Calculated properties

WC run on tetragonal Cu1 Ta2 V1 (P4_2/mmc) finished: net magnetization = 0.19 μ_B/atom
r²SCAN run on Heusler Co2MnGa (Fm-3m) finished: net magnetization = 1.10 μ_B/atom [observed: saturation moment per atom 1.02 μB]
HSE06 run on tetragonal Mn1 P1 Zn1 (P4/nmm) (remark: doubtful: it relaxed to a cell whose proportions differ from the given one's by over 8%) finished: net magnetization = 1.33 μ_B/atom
HSE06 run on trigonal Mn2 O6 Zr1 (P-31m), at 5 GPa (remark: not the ground state) finished: net magnetization = 0.67 μ_B/atom
SOGGA11 run on Co3Ni (P-6m2) finished: net magnetization = 1.38 μ_B/atom
r²SCAN run on tetragonal Al1 In1 Mn1 (P4_2/mmc) (remark: not the ground state) finished: net magnetization = 0.95 μ_B/atom
LDA run on tetragonal Au1 V1 (P4/nmm), at 16 GPa finished: net magnetization = 0.00 μ_B/atom
HSE06 run on tetragonal Ga1 Ir2 Mn1 (P4/mmm), using the Ir2ZnGa cell parameters finished: net magnetization = 1.12 μ_B/atom